{"formula": "MoMn2Al5", "sg": "I4/mmm", "case": "-3% uniaxial strain along [100]", "xc": "HSEsol", "remark": "doubtful", "energy relative to the unstrained cell [meV/atom]": 6.365, "uniaxial stress, positive in tension [GPa]": -4.415}